DFT results

| Formula | Case | Functional | Remark | Initial-state ΔBE(O 1s) vs. the O mean in the defect-free film [eV] | Initial-state chemical shift of the O 1s XPS binding energy from the same atom's defect-free value [eV] |
|---|---|---|---|---|---|
| a-InGaZnO (In:Ga:Zn = 3:1:2) | O atom (bonded to 1 In, 2 Ga and 1 Zn; 3.99 Å from the defect) at interstitial H (charge +1; as a hydroxyl; nearest metals In at 2.4 Å, In at 2.4 Å, Ga at 2.4 Å, Zn at 2.6 Å and Zn at 3.2 Å) | r²SCAN | not checked against measurements; a learned potential made the glass; without the cell's charged background, about 0.2 eV higher per unit of positive charge; with the core hole its sign may differ | 0.17 | 0.14 |